Computed values

Crystal & System & Method & Remark & Result \\
\hline
Ru(0001) slab carrying a complete H adlayer in the fcc hollows & full inhibitor layer of butanethiol (bound by BuSH → C4H9S* + ½ H2), 1.57 nm² cell, 4.4 molecules per nm² & r²SCAN+rVV10 & some protons have moved; the full layer is unfavourable at 200 °C and 100 Pa; this layer may not form & mean S-Ru bond length to the surface 2.43 Å; mean Q$_{Bader}$ of a molecule's largest adsorbed fragment -0.16 e; change in the surface-normal dipole moment per cell compared with the uninhibited surface, positive if its positive end is on the vacuum side 1.74 e Å \\
amorphous SiO2 with 4.1 OH per nm² & tris(cyclopentadienyl)lanthanum adsorbed on a full inhibitor layer of (dimethylamino)trimethylsilane (bound by SiMe3(NMe2) + H* → SiC3H9* + C2H7N; 2.8 per nm²), less one molecule per cell,, 1.45 nm² cell & r²SCAN+rVV10 & not checked against measurements; one patch of a glass that a learned potential made; the slab has a lower form & adsorption energy of the intact molecule, negative when bound -1.02 eV \\
a-HfO$_{2}$ (6.7 OH/nm²) & reaction HfCl4 → HfCl3* + Cl* at a full inhibitor layer of butyltrihydroxysilane (bound by Si(nBu)(OH)3 + OH* → SiC4H11O3* + H2O; 4.2 per nm²), 1.19 nm² cell, gas at 10 Pa & transition-state theory on optB88-vdW//r²SCAN+rVV10 & not checked against measurements; a lower path may exist; from a constrained structure, not a true saddle; one patch of a glass that a learned potential made; the reference layer relaxed to a lower form; the top is only an upper limit; the top may be a constrained point on the way into the layer; with estimated vibrations & log k (base 10, k in s⁻¹) for the surface reaction from the adsorbed state at 250 °C -0.6 \\
clean TiN (100) facet & reaction 2 PC4H10O3* → PC4H10O2* + PC4H9O3* + HO* at a full inhibitor layer of butylphosphonic acid (bound by BuPO3H2 → PC4H10O3* + ½ H2; 5.6 per nm²), 1.78 nm² cell & RPBE//r²SCAN+rVV10 & r2SCAN+rVV10 missed its lab check on layers' densities and losses; other bonds change too; the products may lie far above their lowest places & energy change of reaction, with the products still adsorbed 2.86 eV \\